Computed values

crystal  system  theory  remark  result
non-crystalline SiO2 with 4.1 surface OH groups per square nanometer  reaction [C11H19O2]* + Ru(tmm)(CO)3 → [C11H19O2]Ru(tmm)(CO)2* + CO (Ru(tmm)(CO)3 = tricarbonyl(trimethylenemethane)ruthenium) at a full inhibitor layer of 2,2,6,6-tetramethyl-3,5-heptanedione (enol) (bound by Hthd + OH* → C11H19O2* + H2O; 1.4 per nm²), less one molecule per cell,, cell footprint 1.45 nm²  HSE06-D3(BJ)//r²SCAN+rVV10  not checked against measurements; from a constrained structure, not a true saddle; one patch of a glass that a learned potential made; the slab has a lower form  transition-state energy (relative to the separated reactants) 3.64 eV; activation barrier (from the adsorbed state) 4.48 eV
bare W(110)  reaction [C9H15N2]* + Hf(NMe2)4 → NMe2* + [C9H15N2]Hf(NMe2)3* (Hf(NMe2)4 = tetrakis(dimethylamido)hafnium) at a full inhibitor layer of 1,3-diisopropylimidazol-2-ylidene (bound by IiPr → C9H15N2* + ½ H2; 1.3 per nm²), 1.48 nm² cell  rev-vdW-DF2//r²SCAN+rVV10  not checked against measurements; from a constrained structure, not a true saddle  transition-state energy (relative to the separated reactants) 2.30 eV; activation barrier (from the adsorbed state) 3.22 eV
amorphous Si3N4 with 4.3 NH2 and 4.3 NH per nm²  reaction N-H* + MoOF4 → N-MoF4(OH)*, 1.16 nm² cell  HSE06-D3(BJ)//r²SCAN+rVV10  r2SCAN+rVV10 missed its lab check on barriers; a higher saddle may lie on the way; its edge-sharing tetrahedra may be unusually reactive; one patch of a glass that a learned potential made; the saddle may be that of another motion; the slab has a lower form  transition-state energy (relative to the separated reactants) -0.19 eV
clean Ru(0001)  reaction Ru(PhEt)(Et-chd) → Ru(PhEt)* + Et-chd* (Ru(PhEt)(Et-chd) = (1-ethyl-1,4-cyclohexadiene)(ethylbenzene)ruthenium) at a full inhibitor layer of trimethoxy(propyl)silane (bound by Si(nPr)(OMe)3 → SiC6H15O3* + ½ H2; 1.9 per nm²), cell footprint 1.57 nm²  r²SCAN+rVV10  not checked against measurements; a higher saddle may lie on the way; from a constrained structure, not a true saddle; the inhibitors move aside, over an unknown barrier  transition-state energy (relative to the separated reactants) 1.90 eV; activation barrier (from the adsorbed state) 2.76 eV; shift of the transition-state energy by the inhibitor (inhibited less uninhibited surface, each at its best site) 4.01 eV
clean Cu(111)  reaction [C5H7O2]* + Hf(NEtMe)4 → NEtMe* + [C5H7O2]Hf(NEtMe)3* (Hf(NEtMe)4 = tetrakis(ethylmethylamido)hafnium) at a full inhibitor layer of acetylacetone (enol) (bound by Hacac → C5H7O2* + ½ H2; 2.7 per nm²), cell footprint 1.48 nm²  r²SCAN+rVV10  not checked against measurements; from a constrained structure, not a true saddle  transition-state energy (relative to the separated reactants) -0.26 eV; activation barrier (from the adsorbed state) 0.91 eV
non-crystalline Al2O3 with 7.2 surface OH groups per square nanometer  reaction [C6H6N]* + Mo(cht)(CO)3 → [C6H6N]Mo(cht)(CO)2* + CO (Mo(cht)(CO)3 = tricarbonyl(cycloheptatriene)molybdenum) at a full inhibitor layer of aniline (bound by aniline + OH* → C6H6N* + H2O; 4.5 per nm²), less one molecule per cell,, cell footprint 1.11 nm²  r²SCAN+rVV10  not checked against measurements; a spectator ligand has slipped on or left its metal; from a constrained structure, not a true saddle; one patch of a glass that a learned potential made; the slab has a lower form  transition-state energy (relative to the separated reactants) 1.54 eV; activation barrier (from the adsorbed state) 2.25 eV
amorphous HfO2 with 6.7 OH per nm²  reaction WF6 → WF5* + F*, 1.19 nm² cell  r²SCAN+rVV10  this method missed its lab check on barriers; a higher saddle may lie on the way; one patch of a glass that a learned potential made; other bonds change too  transition-state energy (relative to the separated reactants) -1.70 eV
clean Mo(110)  reaction Mo(CO)6 → Mo(CO)5* + CO* at a full inhibitor layer of pyrrole (bound by pyrrole → C4H4N* + ½ H2; 4.6 per nm²), cell footprint 1.54 nm²  rev-vdW-DF2//r²SCAN+rVV10  not checked against measurements; a structure isn't fully relaxed; from a constrained structure, not a true saddle  transition-state energy (relative to the separated reactants) 3.38 eV; activation barrier (from the adsorbed state) 3.86 eV; shift of the transition-state energy by the inhibitor (inhibited less uninhibited surface, each at its best site) 8.00 eV
bare TiN(100)  reaction [C4H10O3P]* + Mo(PhEt)2 → [C4H10O3P]Mo(PhEt)* + PhEt (Mo(PhEt)2 = bis(ethylbenzene)molybdenum) at a full inhibitor layer of butylphosphonic acid (bound by BuPO3H2 → PC4H10O3* + ½ H2; 5.6 per nm²), less one molecule per cell,, 1.78 nm² cell  r²SCAN+rVV10  not checked against measurements; from a constrained structure, not a true saddle; its electronic state is in doubt  transition-state energy (relative to the separated reactants) 4.91 eV; activation barrier (from the adsorbed state) 5.49 eV